With r2SCAN, we obtain for InGaZnO4 (R3m) containing 3.1×10²¹ cm⁻³ of Ta_In defects (25% of In sites) (crystal with Ga and Zn in separate layers, periodic array of neutral dopants, at the undoped r2SCAN lattice, no spin-orbit coupling) (remark: not checked against measurements; its carriers are neither clearly free nor bound) a mean energy of the lowest majority-spin Ta d level in the conduction band (above the valence band edge) of 3.30 eV, a bottom of the lowest majority-spin Ta d level in the conduction band (above the valence band edge) of 2.41 eV, a top of the lowest majority-spin Ta d level in the conduction band (above the valence band edge) of 3.94 eV, a fractional occupation of the lowest-energy majority-spin Ta d level in the CB of 71 % and a share on Ta of the lowest majority-spin Ta d level in the conduction band of 60 %.